First-principles data

At the HSE06 hybrid DFT level, the point defect Nb$_{\mathrm{Y}}$ in tetragonal yttrium orthoniobate (space group I4$_1$/a) shows a transition level ε(2+/+) measured from the VBM of 3.32 eV, a transition level ε(2+/+) measured down from the CBM of 2.13 eV, a transition level ε(+/0) measured from the VBM of 4.10 eV and a transition level ε(+/0) measured down from the CBM of 1.36 eV.
According to PBE0, the C$_{\mathrm{N}}$-Zr$_{\mathrm{Al}}$ complex in wurtzite aluminium nitride (space group P6$_3$mc) has a transition level ε(3+/+) measured from the VBM of 0.41 eV, a transition level ε(+/0) measured from the VBM of 1.51 eV and a transition level ε(0/−) measured from the VBM of 5.89 eV.
At the r²SCAN with HSE06 band edges level, the point defect Si$_{\mathrm{V}}$ in tetragonal aluminum orthovanadate (space group I$\bar{4}$) (remark: further charges may be stable) shows a transition level ε(0/−) measured from the VBM of 2.44 eV and a transition level ε(0/−) measured down from the CBM of 2.58 eV.
According to r²SCAN+rVV10 with HSE06 band edges, F on S's site in Ga2TeS2 (space group Cc) (site 4a at 0.19 0.09 0.61) has a transition level ε(+/−) measured from the VBM of 1.56 eV and a transition level ε(+/−) measured down from the CBM of 0.96 eV.
According to PBE0, the C$_{\mathrm{O}}$-Li$_{\mathrm{Ga}}$ complex in β-gallia (space group C2/m) (remark: C_O–Li_Ga(-1) has rearranged away from the named sites) has a transition level ε(2+/−) measured from the VBM of 3.86 eV.
According to r²SCAN with HSE06 band edges, the point defect Ni$_{\mathrm{Ta}}$ in double perovskite Sr$_2$InTaO$_6$ has a transition level ε(2+/+) measured from the VBM of 0.81 eV, a transition level ε(2+/+) measured down from the CBM of 5.04 eV, a transition level ε(0/−) measured from the VBM of 1.24 eV, a transition level ε(0/−) measured down from the CBM of 4.61 eV, a transition level ε(−/2−) measured from the VBM of 2.79 eV and a transition level ε(−/2−) measured down from the CBM of 3.06 eV.
At the HSE06 hybrid DFT level, the point defect V$_{\mathrm{Se}}$ in tetragonal Ga$_2$TeSe$_2$ (space group I4$_1$md) (remark: further charges may be stable) shows a transition level ε(2+/0) measured from the VBM of 0.47 eV, a transition level ε(2+/0) measured down from the CBM of 2.05 eV, a transition level ε(0/2−) measured from the VBM of 1.83 eV and a transition level ε(0/2−) measured down from the CBM of 0.70 eV.
At the r²SCAN+rVV10 with HSE06 band edges level, interstitial As in Ga4Sb3As (space group I-42m) shows a transition level ε(+/−) measured from the VBM of 0.47 eV and a transition level ε(+/−) measured down from the CBM of 0.40 eV.
At the r²SCAN with HSE06 band edges level, the point defect Tm$_{\mathrm{Hf}}$ in trigonal Hf$_2$(CN$_2$)N$_2$ (space group P$\bar{3}$m1) (remark: further charges may be stable; 4f levels left out) shows a transition level ε(+/−) measured from the VBM of 0.39 eV and a transition level ε(+/−) measured down from the CBM of 3.16 eV.
According to r²SCAN with HSE06 band edges, the point defect Zr$_{\mathrm{Sc}}$ in monoclinic YSc$_3$Se$_6$ (space group P2$_1$/m) (2e Wyckoff site, (x, y, z) = (0.71, 0.25, 0.98)) has a transition level ε(+/0) measured from the VBM of 1.14 eV and a transition level ε(+/0) measured down from the CBM of 0.03 eV.
According to HSE06 hybrid DFT, Ni on V's site in Sr2V2O7 (space group C2/m) has a transition level ε(−/2−) measured from the VBM of 2.80 eV, a transition level ε(−/2−) measured down from the CBM of 2.09 eV, a transition level ε(2−/3−) measured from the VBM of 4.15 eV and a transition level ε(2−/3−) measured down from the CBM of 0.75 eV.
At the DD-RSH-CAM level, the point defect Li$_{\mathrm{Mg}}$ in wurtzite-derived Mg$_2$PN$_3$ (remark: further charges may be stable) shows a transition level ε(0/−) measured from the VBM of 1.00 eV and a transition level ε(0/−) measured down from the CBM of 5.02 eV.